Calculated properties

gaseous InF2(OH), name: difluoro(hydroxo)indium | binary-encounter-Bethe (BEB) theory on G0W0 levels//ωB97X-D3(BJ) (remark: not checked against measurements) | total EI cross section (15 eV) 0.324 Å² | total EI cross section (20 eV) 1.74 Å² | total EI cross section (30 eV) 4.06 Å² | total EI cross section (50 eV) 6.76 Å² | total EI cross section (70 eV) 7.86 Å² | total EI cross section (100 eV) 8.33 Å²
gaseous TaHF4, name: tetrafluorohydridotantalum | binary-encounter-Bethe (BEB) theory on G0W0 levels//ωB97X-D3(BJ) (remark: not checked against measurements) | total EI cross section (15 eV) 0.142 Å² | total EI cross section (20 eV) 1.43 Å² | total EI cross section (30 eV) 4.18 Å² | total EI cross section (50 eV) 6.99 Å² | total EI cross section (70 eV) 8.24 Å² | total EI cross section (100 eV) 8.80 Å²
gaseous GaF3(C2H4), name: (ethylene)trifluorogallium | binary-encounter-Bethe (BEB) theory on G0W0 levels//ωB97X-D3(BJ) (remark: not checked against measurements) | total EI cross section (15 eV) 0.253 Å² | total EI cross section (20 eV) 2.13 Å² | total EI cross section (30 eV) 5.57 Å² | total EI cross section (50 eV) 9.18 Å² | total EI cross section (70 eV) 10.5 Å² | total EI cross section (100 eV) 11.0 Å²
gaseous RuF4, name: ruthenium tetrafluoride | binary-encounter-Bethe (BEB) theory on G0W0 levels//ωB97X-D3(BJ) (remark: not checked against measurements) | total EI cross section (15 eV) 0.129 Å² | total EI cross section (20 eV) 1.54 Å² | total EI cross section (30 eV) 4.40 Å² | total EI cross section (50 eV) 7.39 Å² | total EI cross section (70 eV) 8.67 Å² | total EI cross section (100 eV) 9.29 Å²